DFT results

transition-state theory on optB88-vdW//r2SCAN+rVV10 run on a-SiO2 slab with 4.1 surface OH per nm², reaction O-[C4H12NSi]* + Hf(NMe2)4 → O-Hf(NMe2)3* + [C4H12NSi]NMe2 (Hf(NMe2)4 = tetrakis(dimethylamido)hafnium) at a full inhibitor layer of bis(dimethylamino)dimethylsilane (bound by SiMe2(NMe2)2 + H* → SiC4H12N* + C2H7N; 2.1 per nm²), 1.45 nm² periodic slab, gas held at 10 Pa (remark: not checked against measurements; one patch of a glass that a learned potential made; the slab has a lower form; with estimated vibrations) finished: common logarithm of the forward reaction rate coefficient (per second, from the adsorbed state) at 250 °C = -8.3